First-principles data

TiIrAl in P63/mmc was studied in DFT (r2SCAN), where its electric field gradient (EFG) Vzz at iridium nuclei equals 24.5 ×10²¹ V/m² and its η of the EFG at Ir equals 0.00.
Within r2SCAN+rVV10 shifted to the HSE06 gap, Y₆RuBr₁₀ in P1̄, No. 2 is found to have a photon energy at which the direct absorption coefficient reaches 10 μm⁻¹ of 2.16 eV.
cubic Laves phase MgCu₂ was studied in rev-vdW-DF2, where its bulk modulus B0 equals 94 GPa. Measurements on it find a bulk modulus of 87.99 GPa (298 K, adiabatic).
Within DFT (r2SCAN), Ba8Pd2Pt in C2/m is found to have a universal anisotropy index (5G_V/GR + KV/KR − 6) of 4.1.